Calculated properties

r2SCAN meta-GGA predicts that NaLiTiF6 in #149 (remark: doubtful: two programs disagree under PBEsol) has a harmonic average of the effective mass of holes over crystal directions of 2.585 m0.

DFT-LDA predicts that NiAl in #38 has an electronic density of states near the Fermi level (within about 0.2 eV) of 0.614 states/eV per atom.